Relaxed structures from a DFT study of the etch step (*Ge)3GeBr + HF(g) → (*Ge)2GeBrF + *GeH (HF breaking the Ge-Ge back bond) on Ge(111), with one Br on each top Ge atom

They can include metastable forms, forms that only their symmetry keeps from distorting, and reference structures, such as a clean host or a free molecule. Many lattices were held, and may come from another functional. Learned potentials proposed many of the starting structures, and made any amorphous part.

A slab (9 Br, 1 F, 54 Ge and 10 H atoms), relaxed in r2SCAN+rVV10 with the first 27 atoms held:
74
Lattice="11.9997 0 0 -5.9999 10.3921 0 0 0 27.5" pbc="T T F"
H 0 0 6
H 4 0 6
H 8 0 6
H -2 3.464 6
H 2 3.464 6
H 6 3.464 6
H -4 6.928 6
H 0 6.928 6
H 4 6.928 6
Ge 0 0 7.541
Ge 4 0 7.541
Ge 8 0 7.541
Ge -2 3.464 7.541
Ge 2 3.464 7.541
Ge 6 3.464 7.541
Ge -4 6.928 7.541
Ge 0 6.928 7.541
Ge 4 6.928 7.541
Ge 0 2.309 8.358
Ge 4 2.309 8.358
Ge 8 2.309 8.358
Ge -2 5.773 8.358
Ge 2 5.773 8.358
Ge 6 5.773 8.358
Ge -4 9.237 8.358
Ge 0 9.237 8.358
Ge 4 9.237 8.358
Ge -0.003 2.319 10.798
Ge 4.007 2.318 10.798
Ge 8 2.308 10.792
Ge -1.995 5.771 10.798
Ge 2.003 5.774 10.808
Ge 5.999 5.77 10.798
Ge -4.001 9.239 10.775
Ge 0.008 9.232 10.798
Ge 3.99 9.233 10.799
Ge 2.003 1.152 11.585
Ge 6.005 1.151 11.613
Ge 10.001 1.153 11.611
Ge 0.005 4.623 11.65
Ge 8.003 4.615 11.614
Ge -2.005 8.087 11.592
Ge 6.006 8.087 11.591
Ge 4.002 4.622 11.652
Ge 2.001 8.075 11.661
Ge 2.005 1.109 14.021
Ge -2.004 8.079 14.031
Ge 6.01 8.075 14.028
Ge 10.001 1.149 14.063
Ge 6.007 1.152 14.066
Ge 0 4.625 14.118
Ge 4.005 4.625 14.118
Ge 8.001 4.617 14.066
Ge 2.002 8.068 14.129
Ge 2.005 3.396 14.815
Ge -3.996 6.93 14.837
Ge -1.989 10.379 14.833
Ge 6.003 10.375 14.83
Ge 6.007 3.458 14.86
Ge 9.997 3.455 14.857
Ge -0.038 6.952 14.899
Ge 4.047 6.951 14.892
Ge 2.005 10.388 14.861
F 2.016 5.839 16.349
H 2.023 5.115 16.975
Br 0.028 0.048 17.14
Br 3.999 0.043 17.143
Br -3.984 6.918 17.144
Br 8.015 0.003 17.174
Br 2.022 3.081 17.176
Br -1.984 3.469 17.172
Br 6.012 3.472 17.174
Br -0.4 7.181 17.177
Br 4.441 7.179 17.163

A slab (9 Br, 1 F, 54 Ge and 10 H atoms), relaxed in r2SCAN+rVV10 with the first 27 atoms held:
74
Lattice="11.9997 0 0 -5.9999 10.3921 0 0 0 27.5" pbc="T T F"
H 0 0 6
H 4 0 6
H 8 0 6
H -2 3.464 6
H 2 3.464 6
H 6 3.464 6
H -4 6.928 6
H 0 6.928 6
H 4 6.928 6
Ge 0 0 7.541
Ge 4 0 7.541
Ge 8 0 7.541
Ge -2 3.464 7.541
Ge 2 3.464 7.541
Ge 6 3.464 7.541
Ge -4 6.928 7.541
Ge 0 6.928 7.541
Ge 4 6.928 7.541
Ge 0 2.309 8.358
Ge 4 2.309 8.358
Ge 8 2.309 8.358
Ge -2 5.773 8.358
Ge 2 5.773 8.358
Ge 6 5.773 8.358
Ge -4 9.237 8.358
Ge 0 9.237 8.358
Ge 4 9.237 8.358
Ge -0.006 2.304 10.8
Ge 3.998 2.297 10.799
Ge 8.002 2.309 10.792
Ge -1.985 5.777 10.801
Ge 2.002 5.783 10.803
Ge 6.034 5.807 10.781
Ge -4.012 9.233 10.802
Ge -0.002 9.229 10.795
Ge 4.015 9.225 10.797
Ge 4.034 4.628 11.547
Ge 6.003 1.15 11.607
Ge 9.995 1.143 11.613
Ge 1.989 1.151 11.634
Ge 0.017 4.607 11.64
Ge 8.013 4.617 11.606
Ge -2.006 8.088 11.625
Ge 2.007 8.09 11.628
Ge 6 8.084 11.687
Ge 4.294 4.738 13.96
Ge 1.902 1.012 14.087
Ge 5.966 1.129 14.055
Ge 9.997 1.129 14.061
Ge 8.058 4.646 14.055
Ge -0.036 4.675 14.104
Ge 5.792 7.904 14.145
Ge -2.05 8.068 14.072
Ge 1.949 8.112 14.075
H 3.15 3.648 14.475
Ge 7.978 0.014 14.842
Ge 6.119 3.423 14.825
Ge 10.006 3.441 14.837
Ge 5.916 10.228 14.85
Ge -0.04 6.978 14.911
Ge 7.932 6.951 14.856
Ge -2.033 10.373 14.869
Ge 1.649 3.225 15.084
Ge 3.681 6.765 15.137
F 2.276 5.7 15.792
Br 5.946 3.498 17.125
Br 9.979 3.462 17.15
Br -0.011 0.024 17.154
Br 4.015 0.01 17.175
Br 7.996 0.005 17.152
Br -3.902 6.91 17.161
Br -0.13 7.047 17.211
Br 1.894 3.182 17.345
Br 4.373 7.149 17.306

A slab (9 Br, 1 F, 54 Ge and 10 H atoms), relaxed in r2SCAN+rVV10 with the first 27 atoms held:
74
Lattice="11.9997 0 0 -5.9999 10.3921 0 0 0 27.5" pbc="T T F"
H 0 0 6
H 4 0 6
H 8 0 6
H -2 3.464 6
H 2 3.464 6
H 6 3.464 6
H -4 6.928 6
H 0 6.928 6
H 4 6.928 6
Ge 0 0 7.541
Ge 4 0 7.541
Ge 8 0 7.541
Ge -2 3.464 7.541
Ge 2 3.464 7.541
Ge 6 3.464 7.541
Ge -4 6.928 7.541
Ge 0 6.928 7.541
Ge 4 6.928 7.541
Ge 0 2.309 8.358
Ge 4 2.309 8.358
Ge 8 2.309 8.358
Ge -2 5.773 8.358
Ge 2 5.773 8.358
Ge 6 5.773 8.358
Ge -4 9.237 8.358
Ge 0 9.237 8.358
Ge 4 9.237 8.358
Ge 0.004 2.313 10.796
Ge 4.004 2.333 10.763
Ge 8.003 2.312 10.796
Ge -1.995 5.782 10.803
Ge 1.986 5.805 10.798
Ge 6.026 5.809 10.798
Ge 0.007 9.249 10.812
Ge -3.999 9.25 10.812
Ge 4.003 9.254 10.807
Ge 4.008 4.664 11.527
Ge 2.01 1.174 11.619
Ge 6 1.171 11.618
Ge 10.005 1.169 11.631
Ge 0.005 4.623 11.627
Ge 8.008 4.622 11.627
Ge -1.994 8.09 11.634
Ge 2.019 8.099 11.659
Ge 5.992 8.102 11.66
H 4.006 2.369 13.23
Ge 4.005 3.843 13.799
Ge 1.961 1.133 14.076
Ge 6.045 1.139 14.076
Ge 10.002 1.146 14.084
Ge -0.009 4.625 14.084
Ge 8.018 4.631 14.083
Ge -1.988 8.118 14.091
Ge 1.982 8.076 14.131
Ge 6.031 8.073 14.131
Ge 4.005 0.037 14.87
Ge 8 0 14.858
Ge 1.919 3.42 14.911
Ge 6.092 3.425 14.908
Ge -1.997 3.464 14.865
Ge -3.96 6.93 14.897
Ge -0.016 6.925 14.898
Ge -5.997 10.389 14.86
Ge 4.006 7.36 15.269
F 4.001 5.597 15.403
Br 4.01 0.029 17.181
Br 0.127 0.245 17.158
Br 7.907 0.246 17.158
Br -1.978 3.552 17.174
Br 2.053 3.592 17.201
Br 5.988 3.595 17.2
Br -3.999 6.971 17.204
Br 0.033 6.98 17.206
Br 4.011 7.731 17.52

A slab (9 Br, 1 F, 54 Ge and 10 H atoms), relaxed in r2SCAN+rVV10 with the first 27 atoms held:
74
Lattice="11.9997 0 0 -5.9999 10.3921 0 0 0 27.5" pbc="T T F"
H 0 0 6
H 4 0 6
H 8 0 6
H -2 3.464 6
H 2 3.464 6
H 6 3.464 6
H -4 6.928 6
H 0 6.928 6
H 4 6.928 6
Ge 0 0 7.541
Ge 4 0 7.541
Ge 8 0 7.541
Ge -2 3.464 7.541
Ge 2 3.464 7.541
Ge 6 3.464 7.541
Ge -4 6.928 7.541
Ge 0 6.928 7.541
Ge 4 6.928 7.541
Ge 0 2.309 8.358
Ge 4 2.309 8.358
Ge 8 2.309 8.358
Ge -2 5.773 8.358
Ge 2 5.773 8.358
Ge 6 5.773 8.358
Ge -4 9.237 8.358
Ge 0 9.237 8.358
Ge 4 9.237 8.358
Ge 0.002 2.31 10.795
Ge 4.004 2.31 10.795
Ge 8.003 2.308 10.795
Ge -1.998 5.773 10.795
Ge 2.002 5.775 10.795
Ge 6.003 5.774 10.794
Ge -3.995 9.239 10.794
Ge 0.004 9.239 10.795
Ge 4.004 9.238 10.795
Ge 2.005 1.156 11.616
Ge 6.005 1.154 11.622
Ge 10.005 1.153 11.619
Ge 0.004 4.619 11.617
Ge 4.004 4.619 11.615
Ge 8.004 4.617 11.615
Ge -1.994 8.083 11.616
Ge 2.005 8.083 11.617
Ge 6.006 8.082 11.616
Ge 2.005 1.153 14.068
Ge 6.006 1.154 14.074
Ge 10.004 1.156 14.072
Ge 0.001 4.618 14.069
Ge 4.009 4.618 14.065
Ge 8.002 4.622 14.067
Ge -1.999 8.087 14.068
Ge 2.006 8.084 14.068
Ge 6.006 8.085 14.067
Ge 2.008 3.465 14.842
Ge 0.005 6.93 14.844
Ge 4.008 6.927 14.843
Ge 0.005 0 14.856
Ge 4.006 0.002 14.859
Ge -1.998 3.465 14.859
Ge 6.006 3.464 14.858
Ge -3.997 6.929 14.858
Ge 2.008 10.39 14.859
Br 2.014 3.442 17.158
Br -1.983 3.463 17.168
Br 6.01 3.467 17.167
Br -3.986 6.924 17.167
Br 0.001 6.939 17.163
Br 4.026 6.933 17.157
Br -5.986 10.386 17.164
Br -1.986 10.388 17.168
Br 2.013 10.38 17.168
H 1.97 5.784 18.597
F 2.012 5.753 19.525

A slab (9 Br, 1 F, 54 Ge and 10 H atoms), relaxed in r2SCAN+rVV10 with the first 27 atoms held:
74
Lattice="11.9997 0 0 -5.9999 10.3921 0 0 0 27.5" pbc="T T F"
H 0 0 6
H 4 0 6
H 8 0 6
H -2 3.464 6
H 2 3.464 6
H 6 3.464 6
H -4 6.928 6
H 0 6.928 6
H 4 6.928 6
Ge 0 0 7.541
Ge 4 0 7.541
Ge 8 0 7.541
Ge -2 3.464 7.541
Ge 2 3.464 7.541
Ge 6 3.464 7.541
Ge -4 6.928 7.541
Ge 0 6.928 7.541
Ge 4 6.928 7.541
Ge 0 2.309 8.358
Ge 4 2.309 8.358
Ge 8 2.309 8.358
Ge -2 5.773 8.358
Ge 2 5.773 8.358
Ge 6 5.773 8.358
Ge -4 9.237 8.358
Ge 0 9.237 8.358
Ge 4 9.237 8.358
Ge 3.998 2.203 10.733
Ge -0.002 2.326 10.795
Ge 8.004 2.332 10.795
Ge -1.999 5.789 10.793
Ge 2.021 5.768 10.798
Ge 5.975 5.763 10.798
Ge -4.04 9.201 10.825
Ge 0.043 9.206 10.823
Ge 4.002 9.252 10.818
Ge 3.999 4.486 11.459
Ge 1.986 1.136 11.593
Ge 6.017 1.142 11.59
Ge 10.002 1.178 11.632
Ge 0.005 4.642 11.613
Ge 7.999 4.648 11.615
Ge -1.996 8.096 11.625
Ge 2.06 8.063 11.72
Ge 5.944 8.059 11.724
Ge 4.008 4.601 13.849
H 4.015 6.151 13.754
Ge 2.032 1.276 14.028
Ge 5.976 1.271 14.026
Ge 10.001 1.233 14.088
Ge -0.004 4.703 14.065
Ge 8.012 4.704 14.068
Ge -1.996 8.167 14.081
Ge 2.007 8.176 14.226
Ge 6 8.18 14.23
Ge 4.004 0.096 14.843
Ge 2.02 3.59 14.814
Ge 5.993 3.582 14.813
Ge 7.951 0.149 14.856
Ge 0.056 0.154 14.86
Ge -1.994 3.55 14.864
Ge -3.98 7.003 14.905
Ge -0.01 7.003 14.901
Ge 4.002 7.495 15.553
F 4.005 5.793 16.051
Br 0.216 0.413 17.149
Br 7.794 0.424 17.144
Br 2.063 3.608 17.117
Br 5.948 3.613 17.116
Br 4.007 0.068 17.151
Br -1.987 3.616 17.172
Br -4.011 7.004 17.216
Br 0.031 7.008 17.212
Br 3.996 8.169 17.745

A slab (9 Br, 1 F, 54 Ge and 10 H atoms), relaxed in r2SCAN+rVV10 with the first 27 atoms held:
74
Lattice="11.9997 0 0 -5.9999 10.3921 0 0 0 27.5" pbc="T T F"
H 0 0 6
H 4 0 6
H 8 0 6
H -2 3.464 6
H 2 3.464 6
H 6 3.464 6
H -4 6.928 6
H 0 6.928 6
H 4 6.928 6
Ge 0 0 7.541
Ge 4 0 7.541
Ge 8 0 7.541
Ge -2 3.464 7.541
Ge 2 3.464 7.541
Ge 6 3.464 7.541
Ge -4 6.928 7.541
Ge 0 6.928 7.541
Ge 4 6.928 7.541
Ge 0 2.309 8.358
Ge 4 2.309 8.358
Ge 8 2.309 8.358
Ge -2 5.773 8.358
Ge 2 5.773 8.358
Ge 6 5.773 8.358
Ge -4 9.237 8.358
Ge 0 9.237 8.358
Ge 4 9.237 8.358
Ge -0.076 9.282 10.735
Ge 0.016 2.302 10.794
Ge 8.023 2.298 10.797
Ge 3.997 2.354 10.825
Ge -1.98 5.758 10.797
Ge 2.012 5.79 10.801
Ge 6.022 5.761 10.819
Ge -4.039 9.218 10.825
Ge 3.995 9.219 10.8
Ge 1.903 8.141 11.465
Ge 2.015 1.146 11.629
Ge 10.028 1.135 11.618
Ge 6.003 1.166 11.593
Ge 0.031 4.606 11.619
Ge 8.03 4.601 11.638
Ge -2.008 8.074 11.592
Ge 4.022 4.669 11.72
Ge 5.969 8.039 11.72
H 3.328 7.311 13.776
Ge 1.987 8.089 13.858
Ge 6.096 1.068 14.031
Ge -1.879 8.045 14.03
Ge 2.073 1.11 14.084
Ge 10.081 1.117 14.072
Ge 0.071 4.567 14.073
Ge 8.07 4.58 14.096
Ge 4.09 4.565 14.226
Ge 6.085 8.025 14.227
Ge 0.117 6.875 14.819
Ge -1.913 10.343 14.843
Ge 2.106 10.315 14.823
Ge 6.112 3.336 14.864
Ge -1.921 3.417 14.873
Ge 2.062 3.41 14.906
Ge -3.835 6.897 14.864
Ge -5.924 10.359 14.906
Ge 4.498 6.633 15.54
F 3.035 7.483 16.069
Br 6.284 3.034 17.147
Br -3.493 6.901 17.149
Br 0.173 6.89 17.122
Br 2.117 10.253 17.126
Br -1.853 3.374 17.181
Br 2.096 3.434 17.216
Br -5.931 10.314 17.217
Br -1.936 10.355 17.151
Br 5.116 6.275 17.719
